Q: What does r2SCAN+rVV10 give for a substitutional W impurity at the Cu site in CuBC₄N₄ (space group P4̄3m) (substitution level 1/4)?
A: The energy of substitution is 3.52 eV.